Formula; System; Theory; Remark; Result
anatase TiO2 supercell of 12 formula units with 4 Mg and 8 Sb substituting for Ti; energetically preferred among the configurations studied, no residual stress, space group No. 8 (Cm), a ≤ b (ideal anatase host axes), monodomain at 0 K with strain held fixed; GGA-PBEsol; "the same calculation in r2SCAN+rVV10 missed its lab check; the gap is narrow, which makes responses unsure"; "ΔD/(ε0 ΔE) along a between E = ±1 MV/cm 10.3; field-induced polarization along a at 1 MV/cm 0.82 μC cm⁻²; volumetric energy density on charging to 1 MV cm⁻¹ along a 0.41 J/cm³"
Zr-site co-substituted BaZrO3 perovskite (1 Mg + 2 Nb, 8-f.u. cell); lowest-energy arrangement found, stress-free, space group P4/m, pseudocubic axes with a ≤ b ≤ c, single domain at 0 K, clamped strain; GGA-PBEsol; not checked against measurements; "εr along c between E = −1 and +1 MV/cm 67.6; field-induced polarization at 1 MV/cm along the c axis 5.90 μC cm⁻²; charged energy density for a c-axis field of 1 MV/cm 2.89 J/cm³"
(Sc, Sb) co-doped rutile TiO2 with 1 Sc and 1 Sb on Ti sites in 16 formula units; putative ground state (lowest found), stress-free, Fmm2, ideal rutile cell axes a ≤ b, single domain at 0 K, constant-strain (clamped) response; r2SCAN+rVV10 with PBEsol's Born charges and ε∞; "this method missed its lab check; functionals disagree on whether it's polar; the cell is polar, so this may be a frozen ferroelectric's response; its symmetry isn't settled; undoped rutile TiO2 comes out much too soft"; "effective dielectric constant along the b axis over a ±1 MV/cm field range 214; electric-field-induced polarisation in the b direction under 1 MV/cm 18.84 μC cm⁻²; charged energy density for a b-axis field of 1 MV/cm 5.30 J/cm³"
Zr-site co-substituted BaZrO3 perovskite (1 Ga + 1 Ta, 8-f.u. cell); lowest-energy arrangement found, stress-free, space group P4/m, pseudocubic axes with a ≤ b ≤ c, single domain at 0 K, clamped strain; r2SCAN+rVV10 with PBEsol's Born charges and ε∞; "not checked against measurements; its symmetry isn't settled"; "ΔD/(ε0 ΔE) along a between E = ±1 MV/cm 48.7; field-induced polarization along a at 1 MV/cm 4.23 μC cm⁻²; volumetric energy density on charging to 1 MV cm⁻¹ along a 2.11 J/cm³"
perovskite BaTiO3 with 1 substitutional Ca_Ti and 1 V_O in 8 formula units; most favorable arrangement found, cell and ions relaxed, space group Pm, pseudo-cubic axes with a ≤ b ≤ c, monodomain fixed-strain response at 0 K; DFT-LDA; "the same calculation in r2SCAN+rVV10 missed its lab check; functionals give different space groups; the cell is polar, so this may be a frozen ferroelectric's response"; "ΔD/(ε0 ΔE) along a between E = ±1 MV/cm 107; field-induced polarization along a at 1 MV/cm 9.38 μC cm⁻²"
perovskite-phase BaZrO3 with In occupying 1 of the Zr sites and F occupying 1 of the O sites in 8 formula units; most favorable arrangement found, cell and ions relaxed, space group Pm, pseudo-cubic axes with a ≤ b ≤ c, monodomain fixed-strain response at 0 K; DFT-LDA; "not checked against measurements; the cell is polar, so this may be a frozen ferroelectric's response"; "effective dielectric constant along the b axis over a ±1 MV/cm field range 44.9; induced polarisation along the b axis at 1 MV/cm, in the stiffer sense 3.89 μC cm⁻²; energy storage density at 1 MV/cm along b, in the stiffer direction 1.94 J/cm³; field-induced polarization at 1 MV/cm along b in the softer sense 3.90 μC cm⁻²; dielectric energy density at 1 MV/cm applied in the more easily polarised sense of the b axis 1.91 J/cm³"
rutile-structured TiO2 with Gd-for-Ti and F-for-O substitutions (1 and 1, respectively, per 16-f.u. supercell); energetically preferred among the configurations studied, no residual stress, space group No. 8 (Cm), a ≤ b (ideal rutile host axes), monodomain at 0 K with strain held fixed; DFT-LDA; "the same calculation in r2SCAN+rVV10 missed its lab check; the rutile cell can't hold a distortion that may lower it; the cell is polar, so this may be a frozen ferroelectric's response; undoped rutile TiO2 comes out much too soft"; "εr along c between E = −1 and +1 MV/cm 218; field-induced polarization at 1 MV/cm along the c axis 19.19 μC cm⁻²; charged energy density for a c-axis field of 1 MV/cm 9.31 J/cm³"
perovskite SrZrO3 with 2 substitutional Sc_Zr and 1 V_O in 8 formula units; most favorable arrangement found, cell and ions relaxed, space group Pm, pseudo-cubic axes with a ≤ b ≤ c, monodomain fixed-strain response at 0 K; GGA-PBEsol; "not checked against measurements; the cell is polar, so this may be a frozen ferroelectric's response"; "ΔD/(ε0 ΔE) along a between E = ±1 MV/cm 34.8; field-induced polarization along a at 1 MV/cm 3.00 μC cm⁻²; volumetric energy density on charging to 1 MV cm⁻¹ along a 1.49 J/cm³"